Task: estimate the r2SCAN result for cubic PtAl2 intermetallic in Fm-3m, no. 225 (fluorite-type structure, in uniaxial strain normal to (110), lateral lattice held) (remark: not checked against measurements; in r2SCAN an instability sets in before the peak).
Answer: ideal strength in uniaxial strain (first peak of the true stress) 25.9 GPa, engineering tensile strain at the peak stress 24 % and ratio of the ideal strength to the longitudinal modulus 0.127

Task: estimate the r2SCAN result for tetragonal NbAl3 intermetallic in I4/mmm, no. 139 (D022 structure, in uniaxial strain normal to (110), lateral lattice held) (remark: not checked against measurements).
Answer: ideal strength in uniaxial strain (first peak of the true stress) 28.3 GPa, engineering tensile strain at the peak stress 21 % and ratio of the ideal strength to the longitudinal modulus 0.085